DFT results

* Ca2PBr in R-3m: r2SCAN meta-GGA theoretical least direct gap 2.19 eV
* Ca5(AsO4)3F in P-1, no. 2: HSE06 hybrid DFT theoretical least direct gap 6.26 eV
* NaLiS in P4/nmm, no. 129: HSE06 hybrid DFT theoretical least direct gap 4.21 eV
* Bi2CdGeO6 in Cc, no. 9: HSE06 hybrid DFT theoretical least direct gap 4.10 eV, density 7.50 g/cm³, energy above competing phases 40 meV/atom